First-principles data

Formula; Symmetry; System; Method; Remark; Result
GeS₂ in the amorphous state; -; one H2 molecule, in the limiting constriction of one cell, whose centre lies 2.27 Å from the nearest atom of the undistorted network, shortest contact 2.56 Å for H···S; r2SCAN+rVV10; "a learned potential made the glass; the top is approximate, as no saddle converged"; "jump length across the barrier 5.8 angstrom; maximum displacement of any glass atom between the initial and final states of the hop 0.2 angstrom; migration energy Em for that individual jump from its shallower side, computed with coarser settings 0.18 eV; energy barrier for that single jump from its lower-energy side at coarser settings 0.34 eV"
Mg at the coincidence interface of Rh(111) with Al-terminated α-Al2O3(0001); -; one solute atom per 0.75 nm², matched at 3:1 surface cells, rotated by 30°, Al2O3 strained by -2.2% and -2.2%; RPBE; "not checked against measurements; an idealized interface, with no sites tried inside the Al2O3; the cell's two interfaces act on each other across the thin layer; a lower structure may exist; a lower, rearranged form isn't counted"; E_seg at the most favorable segregation site, relative to a substitutional site in bulk Rh (negative if bound) -0.47 eV
W(CO)₆ adsorbed on chlorinated rutile TiO₂(110) with 2.6 terminal and 2.6 bridging Cl per nm²; -; undissociated, 0.87 molecules/nm²; r2SCAN+rVV10; -; "deformation energy of the substrate 0.11 eV; adsorbate contribution to the deformation energy 0.06 eV; adsorbate-surface interaction energy E_int at the adsorbed geometry -1.07 eV; non-local dispersion part of the adsorption energy -0.51 eV"
amorphous In-Ga-Zn-O (In:Ga:Zn = 3:1:1); -; "In atom (bonded to 5 O; to 6 O without the defect; 3.89 Å from the defect) at an O vacancy (charge +2; the missing O was bonded to 2 In and 1 Ga; nearest metals Ga at 1.9 Å, In at 2.2 Å, In at 2.2 Å, In at 3.4 Å and In at 3.8 Å)"; DFT (r2SCAN); "such values missed their lab check, which had only other elements; a learned potential made the glass; includes a lasting rearrangement of the glass"; "C_Q (e²qQ/h) of ¹¹⁵In -315 MHz; asymmetry parameter of the nuclear quadrupole interaction 0.45"
inverse spinel Zn₂SnO₄; P4₁22, no. 91; Mgᵢ; DD-RSH-CAM; "a further charge may be stable; a lower state may be missing; this method missed its lab check"; lower end of the stable charge-state range 0.00 e
breakdown of Co(CO)₂ already adsorbed on cobalt (0001) into Co(CO)* and CO*; -; -; rev-vdW-DF2; this method missed its lab check; energy barrier for the surface reaction from the adsorbed initial state 0.28 eV
surface reaction BCl_ads + H_ads → HCl_ads + B_ads on W(110); -; -; optB88-vdW//rev-vdW-DF2; "the same calculation in rev-vdW-DF2 missed its lab check; the path may rise further; only an estimate, as no saddle converged; the top lies below the separated reactants or products"; ETS − EIS, with the reactants adsorbed separately as the initial state 0.22 eV
interstitial H in amorphous In-Ga-Zn oxide (In:Ga:Zn = 4:2:3); -; mean over O sites bonded to 4 In; DFT (r2SCAN); "a learned potential made the glass; not checked against measurements"; energy relative to the average O site, charge +1 0.17 eV
polar orthorhombic (Pca21) HfO₂ with Sc on 6.25% of the cation sites and compensating vacancies on 1.56% of the O sites; -; (111) film, +2% epitaxial strain, one Hf₃₀Sc₂O₆₃ SQS supercell; r2SCAN+rVV10; -; "ρ 9.879 g/cm3; effective polar phonon wavenumber 284 cm-1"
aqueous conversion of [NiF2(H2O)4]⁺ (octahedral, doublet) to [NiF2(H2O)4]⁺ (octahedral, quartet); -; -; ωB97M-V/SMD//B3LYP-D4 with no outer waters; not checked against measurements; standard ΔG at 25 °C 38.9 kJ mol⁻¹
Cu self-diffusion along the coincidence interface of Cu(111) with Si-terminated 3C-SiC(111); -; lattices matched 13:9 by surface cells, in-plane rotation 13.9°, SiC lattice strained to fit by -1.4% and -1.4%; DFT (PBEsol); "the same calculation in r2SCAN missed its lab check; an idealized interface"; "Cu monovacancy formation energy 1.10 eV; Cu self-interstitial formation energy 2.27 eV"
surface step NbBr₅* + SiI₃* → NbBr₄* + SiBrI₃* on the silicon-terminated (101̄2) face of NbSi₂; -; -; RPBE//rev-vdW-DF2; this method puts whole depositions too far uphill; energy change of the surface reaction, each species adsorbed on its own 0.23 eV
reactant complex of the gas-phase abstraction Ru(C2H5)Cp(CO)2 + H → Ru(C2H4)Cp(CO)2 + H2; -; doublet state; PBE0-D3(BJ)//ωB97X-D3(BJ); not checked against measurements; ΔH_298 with respect to the isolated reactants -1.2 kJ mol⁻¹
Mo(N) Σ3 (111)/[11̄0] symmetric tilt grain boundary, bcc Mo host with N at the boundary; -; 0.69 nm² per solute atom; DFT (PBEsol); the same calculation in r2SCAN missed its lab check; min E_seg vs. interstitial solute in bulk Mo (E_seg < 0: segregation favored) -2.42 eV
product complex that precedes separation into Mo(NH₂)Cl₄ and SiCl(NH₂)₃ in the vapor-phase MoCl₅ + Si(NH₂)₄ reaction; -; "doublet; second reactant: a molecular model of an amino group; surface modeled: silicon nitride"; PW6B95-D3(BJ)//ωB97X-D3(BJ); not checked against measurements; ΔH_298 with respect to the isolated reactants -136.3 kJ mol⁻¹
aqueous silicon–hydrogen bond oxidation in the SiH₂(SiH₃)–H cluster model of Si with peracetic acid as the oxidizing agent; -; 3 more waters included explicitly, 1 mol dm⁻³ etchant, oxidation proceeds stepwise; DLPNO-CCSD(T)/CBS//B3LYP-D4 plus ωB97M-V/SMD solvation; this method missed its lab check; "ΔG of the reactant complex vs. separated reactants (25 °C) 27.3 kJ mol⁻¹; free energy of the Si–O bond-forming transition state TS1 relative to the isolated reactants at 25 °C 132.9 kJ mol⁻¹; free energy of the adduct intermediate relative to the isolated reactants at 25 °C 114.4 kJ mol⁻¹; Gibbs free energy change from the separate reactants to transition state 2 (O–H bond formation, Si–H and O–O bond rupture, H transfer) at 25 °C 145.8 kJ mol⁻¹; ΔGPC relative to isolated reactants (T = 25 °C) -398.4 kJ mol⁻¹"
the gas-phase dissociation RhCp(thf)⁺ → RhCp⁺ + THF; -; thf: tetrahydrofuran; ωB97M-V//ωB97X-D3(BJ); not checked against measurements; dissociation energy at 0 K 1.76 eV
gas-phase reaction Ru(C2H5)Cp(CO) + Si(OH)(OSiH3)3 → RuH(OSi(OSiH3)3)(C2H5)Cp(CO); -; "second reactant: a molecular model of a lone silanol; surface modeled: silica"; r2SCAN-D4//ωB97X-D3(BJ); not checked against measurements; activation enthalpy at 298 K relative to the separated reactants on the singlet surface 42.6 kJ mol⁻¹
dissociation of adsorbed COOH into adsorbed CO₂ and H on Ru(101̄1); -; -; rev-vdW-DF2; this method missed its lab check; energy barrier for the surface reaction from the adsorbed initial state 0.82 eV
amorphous SiO₂ terminated with free OH groups at 1.4 per nm²; -; etch step (*O)3Si(OH) + HF(g) + H2O(g) → (*O)3SiF + H2O(g) + H2O(g) (HF replacing OH, with H2O as the proton's relay), reaction site: Si, initial bonds to O: 1.62, 1.64, 1.64 and 1.66 Å, bond broken: 1.62 Å, cell area: 1.45 nm²; rev-vdW-DF2//r2SCAN+rVV10; "r2SCAN+rVV10 missed its lab check on barriers; one patch of a glass that a learned potential made; one site of one small amorphous model; other bonds change too; the surface is metastable, as it has a lower form"; "saddle-point energy relative to the separated-reactant asymptote -0.45 eV; activation energy of the reverse reaction starting from the adsorbed products 0.66 eV; effective activation energy Ea,eff (largest rise from any state to any subsequent state, desorption included) 0.73 eV"
antipolar orthorhombic (Pbca) ZrO2; -; clamped to the polar phase's (111) plane at +1% biaxial strain, in its own lowest orientation; HSE06 on r2SCAN+rVV10 geometries; not checked against measurements; calculated band-gap energy 5.39 eV
rutile-structured TiO₂ with Ti-site Ge substitution (2 in 8 f.u.); -; single SQS, zero stress, space group Cm, ideal rutile axes with a ≤ b; r2SCAN+rVV10; "not checked against measurements; from finite fields, so perhaps 2-3% low"; "aa component of the electronic dielectric tensor 5.74; clamped-ion permittivity along the b axis 5.74; optical-frequency dielectric constant for E ∥ c 6.72"
post-reaction complex for the gas-phase silyl transfer Rh(CH₂CHCH₂)(CO)₂ + SiH₄ → Rh(SiH₃)(CO)₂ + CH₃CHCH₂; -; singlet spin state; PW6B95-D3(BJ)//ωB97X-D3(BJ); not checked against measurements; ΔH_298 with respect to the isolated reactants -39.7 kJ mol⁻¹
cubic Y₆Pt₁₃Ga₄; Im3̄m, no. 229; r2SCAN-relaxed structure; HSE06 + Boltzmann transport with a constant mean free path; "the same calculation in r2SCAN missed its lab check; the mean Hall coefficient's sign depends on the scattering that is assumed"; weak-field ordinary Hall coefficient at 295 K -1.98 ×10⁻¹⁰ m³/C